Mn5O4 (Cm), (40-3) surface
functional: r2SCAN
surface energy: 0.78 J/m2

TiSi8N12 (No. 11), (001) surface plane
functional: r2SCAN
remark: perhaps lowered by a distortion
surface energy: 2.46 J/m2

FeCo2Pd6 (No. 162), (0001) surface plane
functional: r2SCAN
surface energy: 1.14 J/m2

AcSnGe (Imma), (105) surface
functional: r2SCAN
surface energy: 0.51 J/m2

TiNi4As2 (No. 136), (221) surface plane
functional: r2SCAN
surface energy: 1.50 J/m2

Sc8ThGe2S8 (No. 10), (10-2) surface plane
functional: r2SCAN
surface energy: 0.74 J/m2

Na2Ni3Ge5 (No. 72), (011) surface plane, no spin
functional: r2SCAN+rVV10
surface energy: 1.03 J/m2

Ta6FeIr (No. 200), (110) surface plane
functional: r2SCAN
surface energy: 3.14 J/m2

Zr7AgGa2 (No. 123), (001) surface plane
functional: PBEsol
surface energy: 1.54 J/m2

Sr2CuVO6 (No. 225), (110) surface plane
functional: r2SCAN
surface energy: 1.01 J/m2

Na2BiNbO6 (No. 146), (11-20) surface plane
functional: r2SCAN
surface energy: 0.90 J/m2

TaNi2Ru (No. 131), (100) surface plane
functional: r2SCAN
surface energy: 2.95 J/m2

ReIrSi2 (No. 4), (001) surface plane
functional: r2SCAN
surface energy: 1.97 J/m2

Mg2PtIn (P63/mmc), (10-13) surface
functional: r2SCAN
surface energy: 1.03 J/m2

Zn4PS2I (No. 121), (101) surface plane
functional: r2SCAN
remark: may be polar
surface energy: 0.53 J/m2

Ba16HgPt7O24 (No. 38), (010) surface plane
functional: r2SCAN
surface energy: 1.15 J/m2